When TiS (11-20) (P-6m2, No. 187) (8.2 Å film) is calculated with BLYP (remark: doubtful: it includes the strain energy of another functional's geometry), the surface energy is 1.18 J m-2.
We ran DFT (PBE) on WTi (100) (Cmmm, No. 65) (7.8 Å film) (remark: doubtful: it includes the strain energy of another functional's geometry) and found that its surface energy is 2.62 J m-2.
We ran DFT (PBEsol) on CdPdHf4 (100) (C2/m, No. 12) (11.8 Å film) (remark: doubtful: it includes the strain energy of another functional's geometry) and found that its surface energy is 3.02 J m-2.
When GeSc2Te4 (100) (I-4m2, No. 119) (8.9 Å film) is calculated with DFT (LDA) (remark: doubtful: it includes the strain energy of another functional's geometry), the surface energy is 0.41 J m-2.
We ran PET-MAD-S 1.6 (machine-learned potential) on α-PtTi (100) (11.6 Å film) and found that its surface energy is 1.91 J m-2.
We ran DFT (PBEsol) on the (101) surface of HfWO4 (P4/mmm) (11.4 Å film) and found that its surface energy is 1.06 J m-2.
When Pb2SSe (11-20) (R-3m, No. 166) (6.4 Å film) is calculated with DFT (PBE) (remark: doubtful: it includes the strain energy of another functional's geometry), the surface energy is 0.50 J m-2.
We ran DFT (PBEsol) on NiCoBeGe (110) (F-43m, No. 216) (5.8 Å film) and found that its surface energy is 1.65 J m-2.
We ran DFT (r2SCAN) on ZrHfSi2 (100) (P21/m, No. 11) (5.3 Å film) (remark: doubtful: it includes the strain energy of another functional's geometry) and found that its surface energy is 1.84 J m-2.
When Al4CuRu (100) (P4/nmm, No. 129) (6.2 Å film) is calculated with PBE+rVV10L (remark: doubtful: it includes the strain energy of another functional's geometry), the surface energy is 1.51 J m-2.
We ran DFT (PBEsol) on Ir2SbAsS2 (001) (P21, No. 4) (17.7 Å film) and found that its surface energy is 1.41 J m-2.
We ran DFT (PBEsol) on the (010) surface of BaN2 (C2/c) (6.5 Å film) and found that its surface energy is 0.62 J m-2.
When AlGaInAs3 (11-20) (P3m1, No. 156) (8.2 Å film) is calculated with rSCAN (remark: doubtful: it includes the strain energy of another functional's geometry), the surface energy is 0.64 J m-2.
In the lab, SiO2 (amorphous) shows a mean surface energy of 0.259 J/m² (296 K, surface in air, HF solution calorimetry). We ran DFT (PBE) on the (110) surface plane of orthorhombic tridymite (SiO2) (C2221, No. 20) (8.7 Å film) (remark: doubtful: it includes the strain energy of another functional's geometry) and found that its surface energy is 1.20 J m-2.
We ran DFT (PBEsol) on the (10-10) surface of Ti3CN2 (P-3m1) (10.4 Å film) and found that its surface energy is 3.35 J m-2.
When TlBaSiH (11-20) (P3m1, No. 156) (4.5 Å film) is calculated with PET-MAD-S 1.6 (machine-learned potential), the surface energy is 0.73 J m-2.
When Ge5C (100) (Imm2, No. 44) (5.7 Å film) is calculated with DFT (PBE), the surface energy is 0.90 J m-2.
We ran PBE+D3(BJ) on the (010) surface of GaAl2P3 (Imm2) (11.6 Å film) (remark: doubtful: it includes the strain energy of another functional's geometry) and found that its surface energy is 1.20 J m-2.
We ran DFT (PBEsol) on the (11-20) surface of RuIr (P-6m2) (4.1 Å film) and found that its surface energy is 3.58 J m-2.
We ran MACE-MPA-0 (machine-learned potential) on AlB2P3 (110) (Cmc21, No. 36) (10.3 Å film) and found that its surface energy is 0.83 J m-2.
We ran DFT (PBE) on InPd2Lu2 (100) (P4/mbm, No. 127) (7.5 Å film) and found that its surface energy is 1.29 J m-2.
When L12 NiFe3 (111) (10.0 Å film) is calculated with DFT (PBEsol), the surface energy is 2.59 J m-2.
We ran DFT (PBEsol) on TaVC2 (110) (P4/mmm, No. 123) (6.5 Å film) (remark: doubtful: it includes the strain energy of another functional's geometry) and found that its surface energy is 1.70 J m-2.
When Zn2SO (110) (P4/mmm, No. 123) (9.5 Å film) is calculated with MACE-MPA-0 (machine-learned potential), the surface energy is -0.21 J m-2.
When half-Heusler PtHfGe (110) (F-43m, No. 216) (8.6 Å film) is calculated with DFT (PBEsol), the surface energy is 2.17 J m-2.
We ran DFT (LDA) on β-Ge3N4 (0001) (P63/m, No. 176) (7.7 Å film) (remark: doubtful: it includes the strain energy of another functional's geometry) and found that its surface energy is 2.31 J m-2.
When AlWN2 (11-20) (P3m1, No. 156) (7.4 Å film) is calculated with DFT (PBE) (remark: doubtful: it includes the strain energy of another functional's geometry), the surface energy is 1.41 J m-2.
When Ca2F3Cl (11-20) (R3m, No. 160) (7.8 Å film) is calculated with PET-MAD-S 1.6 (machine-learned potential), the surface energy is 0.60 J m-2.
We ran DFT (r2SCAN) on NbZr2CN2 (010) (Imm2, No. 44) (4.5 Å film) and found that its surface energy is 1.59 J m-2.
When the (311) surface of Ru (Fm-3m) (4.6 Å film) is calculated with DFT (PBE), the surface energy is 2.88 J m-2.
We ran DFT (r2SCAN) on the (0001) surface of hexagonal WSi2 (P6222) (8.9 Å film) (remark: doubtful: it includes the strain energy of another functional's geometry) and found that its surface energy is 2.04 J m-2.
When Ca2N (11-20) (R-3m, No. 166) (8.9 Å film) is calculated with DFT (LDA) (remark: doubtful: it includes the strain energy of another functional's geometry), the surface energy is 0.96 J m-2.